Computed values

| crystal | case | theory | remark | result |
|---|---|---|---|---|
| methylated amorphous SiO2 with 2.8 × 10¹⁴ Si-CH3/cm² and 1.4 × 10¹⁴ OH/cm² (SiOCH model) | reaction O-[C3H9Si]* + TiBr4 → O-TiBr3* + [C3H9Si]Br at a full inhibitor layer of (dimethylamino)trimethylsilane (bound by SiMe3(NMe2) + H* → SiC3H9* + C2H7N; 0.7 per nm²), 10 Pa gas pressure, 1.45 nm² cell | transition-state theory on HSE06-D3(BJ)//r²SCAN+rVV10 | not checked against measurements; one patch of a glass that a learned potential made; the slab may have a lower form; with estimated vibrations | log10 of the net rate per site in s⁻¹ at 250 °C, ignoring competing reactions -11.9; log10 of the net rate per site in s⁻¹ at 400 °C, ignoring competing reactions -9.3; log10 of the net rate per site in s⁻¹ at 550 °C, ignoring competing reactions -7.5 |
| bare W(110) | reaction Hf(NEtMe)4 → C12H31HfN4* + H* (by C-H scission; Hf(NEtMe)4 = tetrakis(ethylmethylamido)hafnium) at a full inhibitor layer of ethanol (bound by EtOH → C2H5O* + ½ H2; 6.7 per nm²), less one molecule per cell,, 1.48 nm² cell, gas at 10 Pa | transition-state theory on r²SCAN+rVV10 | not checked against measurements; assumes that the H is carried off; the reference layer relaxed to a lower form; with estimated vibrations | log10 of the net rate per site in s⁻¹ at 150 °C, ignoring competing reactions -17.0; log10 of the net rate per site in s⁻¹ at 250 °C, ignoring competing reactions -15.1; log10 of the net rate per site in s⁻¹ at 350 °C, ignoring competing reactions -13.8 |
| amorphous HfO2 surface bearing 6.7 OH groups per nm² | reaction O-H* + HfCp2Cl2 → O-Hf(C5H5)Cl2* + CpH (HfCp2Cl2 = dichlorobis(cyclopentadienyl)hafnium) at a full inhibitor layer of acetylacetone (enol) (bound by Hacac + OH* → C5H7O2* + H2O; 3.3 per nm²), 10 Pa gas pressure, 1.19 nm² cell | transition-state theory on rev-vdW-DF2//r²SCAN+rVV10 | not checked against measurements; from a constrained structure, not a true saddle; one patch of a glass that a learned potential made; the final products' energy is unknown; with estimated vibrations | log10 of the net rate per site in s⁻¹ at 150 °C, ignoring competing reactions -44.1; log10 of the net rate per site in s⁻¹ at 250 °C, ignoring competing reactions -36.1; log10 of the net rate per site in s⁻¹ at 350 °C, ignoring competing reactions -30.7 |
| amorphous Si3N4 film surface with NH2 and NH site densities of 4.3 and 4.3 nm⁻², respectively | reaction [C11H19O2]* + HfCl4 → Cl* + [C11H19O2]HfCl3 at a full inhibitor layer of 2,2,6,6-tetramethyl-3,5-heptanedione (enol) (bound by Hthd + NH2* → C11H19O2* + NH3; 1.7 per nm²), less one molecule per cell,, 10 Pa gas pressure, 1.16 nm² cell | transition-state theory on rev-vdW-DF2//r²SCAN+rVV10 | not checked against measurements; its edge-sharing tetrahedra may be unusually reactive; one patch of a glass that a learned potential made; the reference layer relaxed to a lower form; the slab has a lower form; with estimated vibrations | log10 of the net rate per site in s⁻¹ at 150 °C, ignoring competing reactions -16.0; log10 of the net rate per site in s⁻¹ at 250 °C, ignoring competing reactions -10.5; log10 of the net rate per site in s⁻¹ at 350 °C, ignoring competing reactions -7.3 |
| amorphous Al2O3 surface bearing 7.2 OH groups per nm² | reaction Ru(tmm)(CO)3 → Ru(tmm)(CO)2* + CO (Ru(tmm)(CO)3 = tricarbonyl(trimethylenemethane)ruthenium) at a full inhibitor layer of bis(dimethylamino)dimethylsilane (bound by SiMe2(NMe2)2 + H* → SiC4H12N* + C2H7N; 1.8 per nm²), less one molecule per cell,, 10 Pa gas pressure, 1.11 nm² cell | transition-state theory on optB88-vdW//r²SCAN+rVV10 | not checked against measurements; an unconfirmed saddle; one patch of a glass that a learned potential made; the slab has a lower form; with estimated vibrations | log10 of the net rate per site in s⁻¹ at 150 °C, ignoring competing reactions -7.7; log10 of the net rate per site in s⁻¹ at 250 °C, ignoring competing reactions -6.3; log10 of the net rate per site in s⁻¹ at 350 °C, ignoring competing reactions -5.3 |
| bare Ru(0001) slab | reaction [C2H3O2]* + HfCl4 → Cl* + [C2H3O2]HfCl3* at a full inhibitor layer of acetic acid (bound by AcOH → C2H3O2* + ½ H2; 7.6 per nm²), less one molecule per cell,, 10 Pa gas pressure, 1.57 nm² cell | transition-state theory on rev-vdW-DF2//r²SCAN+rVV10 | not checked against measurements; a higher saddle may lie on the way; the product can fall back, so it assumes a further step that takes 1 s; with estimated vibrations | log10 of the net rate per site in s⁻¹ at 150 °C, ignoring competing reactions 1.7; log10 of the net rate per site in s⁻¹ at 250 °C, ignoring competing reactions 0.0; log10 of the net rate per site in s⁻¹ at 350 °C, ignoring competing reactions -2.1 |